First-principles data

1. ordered In0.5Ga0.5Br2 [P2/c]: HSE06 with spin-orbit coupling where it matters, averaged at 300 K, over all directions average hole effective mass (HSE06) 2.09 m_e
2. SrCu4Sn2 [I4/mcm], (100) surface: r²SCAN work function Φ 3.0 eV
3. TaV2C2 [R-3m], interstitial Co: LDA Co binding energy (one added atom) -1.42 eV, effective volume of one added cobalt atom 10.5 Å3, Co-induced change in net cell magnetic moment (one atom added) 0.00 Bohr magnetons
4. ordered BaZr0.875Ti0.125O3 [Pm-3m]: r2SCAN0 mass per unit volume 6.26 g/cm³, decomposition energy ΔE_d (compound minus competing phases) 6 meV/atom
5. YMg2Ga4 [C2/c], (110) surface: r²SCAN (remark: on (110), next to Ga and Y) r2SCAN activation energy for dissociation of adsorbed H2 0.69 eV, r2SCAN E_act for surface dissociation of H2 (gas-phase initial state) 0.494 eV, transition-state energy E_TS for dissociative adsorption of H2 (r²SCAN) 0.49 eV
6. NaSc3Te4 [I4/mmm], (100) surface: RPBE RPBE ΔE_ads(*N) 0.05 eV
7. Ge3NiPr2 [P6/mmm]: r²SCAN average vacancy-set energy 1.85 eV
8. C3CsN3NiS3 [P2_1/c]: HSE06 theoretical energy gap 3.4 eV